r2SCAN+rVV10 predicts that P2Se in P2_1/m (600 K) has an upper cut-off frequency enclosing 50% of the integrated spectral thermal conductivity κ(ω) of 63 1/cm and an upper cut-off frequency enclosing 90% of the integrated spectral thermal conductivity κ(ω) of 196 1/cm. r²SCAN gives GdCuS2 in P2_1/c (300 K) an upper cut-off frequency enclosing 50% of the integrated spectral thermal conductivity κ(ω) of 38 1/cm and an upper cut-off frequency enclosing 90% of the integrated spectral thermal conductivity κ(ω) of 103 1/cm. r2SCAN+U gives nickel(II) niobate (NiNb2O6) in P321 (300 K) an upper cut-off frequency enclosing 50% of the integrated spectral thermal conductivity κ(ω) of 64 1/cm and an upper cut-off frequency enclosing 90% of the integrated spectral thermal conductivity κ(ω) of 200 1/cm. r²SCAN gives NbP2S8 in P-4n2 (300 K) an upper cut-off frequency enclosing 50% of the integrated spectral thermal conductivity κ(ω) of 38 1/cm and an upper cut-off frequency enclosing 90% of the integrated spectral thermal conductivity κ(ω) of 86 1/cm. r²SCAN predicts that quartz-type boron orthophosphate (300 K) has an upper cut-off frequency enclosing 50% of the integrated spectral thermal conductivity κ(ω) of 112 1/cm and an upper cut-off frequency enclosing 90% of the integrated spectral thermal conductivity κ(ω) of 302 1/cm. r2SCAN+U gives YTiO3 in Cc (600 K) an upper cut-off frequency enclosing 50% of the integrated spectral thermal conductivity κ(ω) of 62 1/cm and an upper cut-off frequency enclosing 90% of the integrated spectral thermal conductivity κ(ω) of 172 1/cm. r²SCAN gives Ca3Hf2ZrN6 in C2/m (600 K) an upper cut-off frequency enclosing 50% of the integrated spectral thermal conductivity κ(ω) of 84 1/cm and an upper cut-off frequency enclosing 90% of the integrated spectral thermal conductivity κ(ω) of 316 1/cm. r²SCAN predicts that Ra3In2O5Cl2 in I4/mmm (300 K) has an upper cut-off frequency enclosing 50% of the integrated spectral thermal conductivity κ(ω) of 40 1/cm and an upper cut-off frequency enclosing 90% of the integrated spectral thermal conductivity κ(ω) of 260 1/cm. r2SCAN+U gives RbRa2Ni2F9 in R3m (300 K) an upper cut-off frequency enclosing 50% of the integrated spectral thermal conductivity κ(ω) of 36 1/cm and an upper cut-off frequency enclosing 90% of the integrated spectral thermal conductivity κ(ω) of 155 1/cm. r2SCAN+U gives V2Si4O11 in P-1 (300 K) an upper cut-off frequency enclosing 50% of the integrated spectral thermal conductivity κ(ω) of 66 1/cm and an upper cut-off frequency enclosing 90% of the integrated spectral thermal conductivity κ(ω) of 224 1/cm. r²SCAN predicts that Ti4GeSi7 in P-1 (300 K) has an upper cut-off frequency enclosing 50% of the integrated spectral thermal conductivity κ(ω) of 105 1/cm and an upper cut-off frequency enclosing 90% of the integrated spectral thermal conductivity κ(ω) of 270 1/cm. r2SCAN+rVV10 predicts that tungsten(VI) oxytetrabromide (WOBr4) in I4 (300 K) has an upper cut-off frequency enclosing 50% of the integrated spectral thermal conductivity κ(ω) of 48 1/cm and an upper cut-off frequency enclosing 90% of the integrated spectral thermal conductivity κ(ω) of 778 1/cm.